Simulation summary

According to rev-vdW-DF2, SiH3CH3* dissociation to SiH2CH3* and H* on the Co/Si-terminated CoSi(100) surface at a preadsorbed Cl coverage of 8.5 nm⁻² (1.17 nm² cell) (remark: this method missed its lab check on clean surfaces' barriers; the surface itself rearranges; it binds differently on the clean surface) has a change in transition-state energy from the clean surface, with both energies relative to the gas of 1.69 eV.

According to r2SCAN+rVV10, the reaction Si-H + HBr → Si-Br + H2 of one molecule with one Si-H bond in hydrogenated amorphous silicon, with 10% H (modelled as H12Si108) (at one 1.49 Å bond picked for a low transition state, with the attacked Si bonded to H at 1.49, Si at 2.37, Si at 2.42 and Si at 2.48 Å, and the leaving H to 1 Si) (remark: barely checked against measurements; a learned potential made the glass; other bonds change too; probably about 0.2 eV too low, to judge by coupled cluster on molecules; the highest of 3 saddles; a higher saddle may lie on the way; the gap nearly closes, so one determinant may be unreliable) has an activation energy relative to the molecule's lowest-energy state next to the bond of 0.43 eV.

At the harmonic transition-state theory on optB88-vdW//rev-vdW-DF2 level, the dissociation of adsorbed HCOOH into adsorbed HCOO and H on CH2CHCH2-precovered Ir(211) (1.8 CH2CHCH2 per nm²) (1.09 nm² cell) (remark: the same calculation in rev-vdW-DF2 missed its lab check on clean surfaces' barriers; the barrier may be too low, as DFT didn't follow the whole path) shows a log₁₀ of the forward rate constant kf (s⁻¹) at 200 °C of 12.2, a log₁₀ of the forward rate constant kf (s⁻¹) at 300 °C of 12.5, a log₁₀ of the forward rate constant kf (s⁻¹) at 400 °C of 12.7 and a log10(k_rev/s⁻¹) at 300 °C, per site at unit coverages of 1.6.

According to TASK on r2SCAN geometries, F-43m GaAs containing 6.9×10²⁰ cm⁻³ of Ca_Ga defects (3.12% of Ga sites) (periodic array of neutral dopants, at the undoped r2SCAN lattice, no spin-orbit coupling) (remark: not checked against measurements) has a CBM-referenced L-valley energy of the dopant-free host of 0.337 eV and a doping-induced shift of the L valley relative to the conduction band edge of 0.025 eV.

According to r2SCAN+rVV10//rev-vdW-DF2, the elementary step AlH(CH3)I* → Al(CH3)I* + H* on the Al/Cu-terminated θ-CuAl2(101) surface (remark: this method puts whole depositions too far uphill) has a ΔE_rxn (species adsorbed separately) of -0.15 eV.

At the PBEsol on rescaled r2SCAN geometries level, an excess nitrogen atom in a-Ti35Al15N50 (in one cell, at the highest saddle of the easiest endless path, with nearby atoms Ti 1.81, Ti 1.98, Ti 2.23 Å away, without zero-point energy) (remark: not checked against measurements; exchange with the host's own atoms wasn't searched, and may be easier; for H in metallic glasses such barriers are mostly above the measured ones; a learned potential made the glass) shows an activation energy for permeation per atom relative to N2 gas of 1.58 eV and an energy barrier to diffusion E_diff of 3.50 eV.

At the r2SCAN with HSE06 band edges level, a substitutional C impurity at the P site (C_P) in ordered Ga0.25Al0.75P in P-43m (an ordered alloy, with the pure elements as reservoirs) (remark: not checked against measurements) shows a formation energy (EF = Eg/2) of 2.26 eV and a stable charge state q at midgap EF of -1 e.

At the HSE06 on r2SCAN+rVV10 geometries level, tetragonal P42/nmc ZrO2 with Ga substituting 6.25% of the cation sites and charge-compensating vacancies on 1.56% of the O sites (clamped to the polar phase's (111) plane at +1% biaxial strain, in its own lowest orientation, one quasi-random Zr30Ga2O63 cell) (remark: not checked against measurements) shows a highest occupied electronic level measured from that of the polar Pca2_1 film, with energies lined up at the anions of -0.15 eV and a ΔE_CBM vs polar Pca21 film (anion alignment) of 0.27 eV.

According to rev-vdW-DF2, Ti(N(CH3)2)2Cl2 adsorbed on Al-terminated Al3Ti(110) precovered with 8.6 Cl per nm² (1.4 nm² cell) (remark: this method missed its lab check on clean surfaces; the surface itself rearranges; may include a further rebuilding of the surface; the layer is metastable; it binds differently on the clean surface) has a change in adsorbate binding energy from the clean surface (positive = weakened, negative = strengthened) of 1.53 eV.

At the r2SCAN with HSE06 band edges level, a substitutional Re impurity at the Dy site (Re_Dy) in cubic dysprosium(III) oxide (on the 8a site with 6 O neighbours at a mean 2.28 Å) (remark: spin-orbit coupling matters here, and is left out; less sure for a partly filled d or f shell; the host's gap may be too narrow) shows a (3+/2+) thermodynamic transition level above the valence band edge of 1.85 eV, a (3+/2+) thermodynamic transition level below the conduction band edge of 3.60 eV, a (2+/1+) thermodynamic transition level above the valence band edge of 2.34 eV, a (2+/1+) thermodynamic transition level below the conduction band edge of 3.11 eV, a (1+/0) thermodynamic transition level above the valence band edge of 4.40 eV and a (1+/0) thermodynamic transition level below the conduction band edge of 1.05 eV.

According to HSE06 on r2SCAN geometries, a Ga atom (neighbours O at 1.77, 1.78 and 1.80 Å; nearest metal Zn at 3.19 Å; 2.34 Å from the defect) at an O vacancy (charge +1; the missing O was bonded to 3 Ga and 1 Zn; nearest metals Ga at 1.7 Å, Ga at 1.9 Å, Ga at 2.3 Å, Zn at 2.4 Å and Ga at 3.1 Å) in amorphous gallium zinc oxide with an atomic Ga:Zn ratio of 1:2 (remark: not checked against measurements; a learned potential made the glass; this method's Ga and In couplings were 30 to 70% too small in two measured radicals; the isotropic part lacks core polarization; this form is never the stable one in HSE06) has a ⁶⁹Ga isotropic HFC constant of -12.3 MHz, a smallest-magnitude ⁶⁹Ga A-tensor principal value of -7.1 MHz, a principal ⁶⁹Ga hyperfine coupling constant of intermediate magnitude of -14.5 MHz and a ⁶⁹Ga hyperfine principal value (largest in magnitude) of -15.4 MHz.

At the LAK on r2SCAN geometries level, a Zn atom (bonded to 4 O; 2.66 Å from the defect) at an O vacancy holding two H (charge +2; as one H on metal and a hydroxyl; the missing O was bonded to 4 Zn; nearest metals Zn at 1.8 Å, Zn at 2.1 Å, Zn at 2.7 Å, Zn at 2.9 Å and Ga at 3.5 Å) in amorphous In-Ga-Zn-O (In:Ga:Zn = 1:3:6) (remark: such values missed their lab check; a learned potential made the glass) shows an electric quadrupole interaction constant C_Q(⁶⁷Zn) of 17.4 MHz.